NiSi (nickel monosilicide) (space group Pnma), freestanding 3-nm-thick (010)-oriented thin film, 18 atomic layers thick, [100] transport direction, T = 300 K
functional: RPBE on rescaled r2SCAN geometries
remark: not checked against measurements
ballistic conductance per unit width: 21.8 G₀/nm
ballistic Landauer conductance per cross-sectional area G/A: 0.553 ×10¹⁵ S/m²
(G_bal/A)/(G_bal/A)_bulk: 0.868
conductivity relative to bulk at the same constant relaxation time: 0.690